Computed values

Task: estimate the r2SCAN result for an In atom (bonded to 5 O; 3.78 Å from the defect) at an O vacancy with one H 2.1 Å away (charge -1; as H on metal; the missing O was bonded to 3 In and 1 Zn; the metals nearest to the vacant site are In at 1.6 Å, In at 1.8 Å, Zn at 2.4 Å, In at 2.8 Å and In at 3.5 Å) in amorphous In-Ga-Zn-O (In:Ga:Zn = 10:1:1) (remark: such values missed their lab check, which had only other elements; a learned potential made the glass; it may ionize in a larger cell; metals trap two of the electrons, and in HSE06 such forms are almost never as stable as charge +1).
Answer: C_Q(¹¹⁵In) 227 MHz and EFG asymmetry parameter η 0.81

Task: estimate the r2SCAN with semicore states result for an In atom (bonded to 5 O at 2.06 to 2.21 Å) (the lower in coupling of 2 such) in amorphous indium-zinc oxide (5:1 In:Zn) (defect-free quenched configuration #5) (remark: such values missed their lab check, which had only other elements; a learned potential made the glass).
Answer: C_Q(¹¹⁵In) 226 MHz

Task: estimate the r2SCAN with semicore states result for an In atom (bonded to 5 O at 2.04 to 2.17 Å) (the higher in coupling of 2 such) in amorphous In-Zn oxide (In:Zn = 2:1) (defect-free, quenched sample 6) (remark: such values missed their lab check, which had only other elements; a learned potential made the glass).
Answer: C_Q(¹¹⁵In) 120 MHz

Task: estimate the LAK on r2SCAN geometries result for an In atom (bonded to 6 O at 2.13 to 2.35 Å) (the higher in coupling of 2 such) in amorphous In-Ga-Zn oxide (In:Ga:Zn = 4:1:1) (defect-free, quenched sample 5) (remark: such values missed their lab check, which had only other elements; a learned potential made the glass).
Answer: C_Q(¹¹⁵In) 241 MHz

Task: estimate the HSE06 on r2SCAN geometries result for an In atom (neighbours O at 2.06, 2.14, 2.16 and 2.18 Å; H at 1.88 Å; nearest metal In at 3.21 Å; 1.88 Å from the defect) at an O vacancy holding one H (charge +1; as H on metal; the missing O was bonded to 4 In; nearest metals In at 1.9 Å, In at 2.2 Å, In at 2.2 Å, In at 2.7 Å and In at 3.4 Å) in a-In$_2$O$_3$ (remark: such values missed their lab check, which had only other elements; a learned potential made the glass).
Answer: C_Q(¹¹⁵In) 182 MHz and EFG asymmetry parameter η 0.14

Task: estimate the LAK on r2SCAN geometries result for an In atom (bonded to 5 O at 2.04 to 2.29 Å) in amorphous In-Ga oxide (In:Ga = 2:1) (defect-free, quenched sample 5) (remark: such values missed their lab check, which had only other elements; a learned potential made the glass).
Answer: C_Q(¹¹⁵In) 240 MHz

Task: estimate the LAK on r2SCAN geometries result for an In atom (bonded to 6 O; 2.99 Å from the defect) at interstitial H (charge +1; as a hydroxyl; nearest metals In at 2.7 Å, In at 2.7 Å, In at 2.8 Å, In at 2.9 Å and In at 3.0 Å) in amorphous indium-gallium oxide (3:1 In:Ga) (remark: such values missed their lab check, which had only other elements; a learned potential made the glass; includes a lasting rearrangement of the glass).
Answer: C_Q(¹¹⁵In) 310 MHz

Task: estimate the LAK on r2SCAN geometries result for an In atom (bonded to 5 O at 2.03 to 2.27 Å) in amorphous In-Ga-Zn-O (In:Ga:Zn = 3:1:1) (defect-free quenched configuration #5) (remark: such values missed their lab check, which had only other elements; a learned potential made the glass).
Answer: C_Q(¹¹⁵In) -214 MHz

Task: estimate the r2SCAN with semicore states result for an In atom (bonded to 5 O at 2.11 to 2.19 Å) in amorphous indium-zinc oxide (1:2 In:Zn) (defect-free quenched configuration #7) (remark: such values missed their lab check, which had only other elements; a learned potential made the glass).
Answer: C_Q(¹¹⁵In) 190 MHz

Q: What does LAK on r2SCAN geometries give for an In atom (bonded to 5 O; to 6 O without the defect; 3.99 Å from the defect) at interstitial H (charge -1; as H on metal; nearest metals In at 1.8 Å, Zn at 2.1 Å, Ga at 2.7 Å, Zn at 3.1 Å and Ga at 3.5 Å) in amorphous In-Ga-Zn-O (In:Ga:Zn = 3:2:1) (remark: such values missed their lab check, which had only other elements; a learned potential made the glass; usually not the lowest form at this charge)?
A: The C_Q(¹¹⁵In) is 216 MHz.

Task: estimate the r2SCAN result for an In atom (bonded to 6 O; 3.07 Å from the defect) at an O vacancy holding two H (charge +2; as one H on metal and a hydroxyl; the missing O was bonded to 3 Ga; nearest metals Ga at 1.8 Å, Ga at 2.3 Å, Ga at 2.7 Å, Ga at 3.0 Å and Ga at 3.0 Å) in amorphous In-Ga oxide (In:Ga = 1:2) (remark: such values missed their lab check, which had only other elements; a learned potential made the glass).
Answer: C_Q(¹¹⁵In) 318 MHz and EFG asymmetry parameter η 0.40

Q: What does HSE06 on r2SCAN geometries give for an In atom (neighbours O at 2.03, 2.05, 2.11 and 2.12 Å; nearest metal Zn at 3.15 Å; 2.53 Å from the defect) at interstitial H (charge +1; as a hydroxyl; nearest metals In at 2.5 Å, In at 2.7 Å, In at 2.8 Å, Zn at 2.9 Å and Zn at 3.1 Å) in amorphous In-Ga-Zn-O (In:Ga:Zn = 2:1:3) (remark: such values missed their lab check, which had only other elements; a learned potential made the glass)?
A: The C_Q(¹¹⁵In) is -172 MHz and the EFG asymmetry parameter η is 0.63.

Task: estimate the r2SCAN with semicore states result for an In atom (bonded to 5 O at 2.08 to 2.23 Å) in amorphous InGaZnO4 (cooled at 3 K/ps) (defect-free, quenched sample 6) (remark: such values missed their lab check, which had only other elements; a learned potential made the glass).
Answer: C_Q(¹¹⁵In) -277 MHz

Task: estimate the LAK on r2SCAN geometries result for an In atom (bonded to 6 O at 2.09 to 2.30 Å) in amorphous In-Zn oxide (In:Zn = 1:1) (defect-free, quenched sample 6) (remark: such values missed their lab check, which had only other elements; a learned potential made the glass).
Answer: C_Q(¹¹⁵In) -149 MHz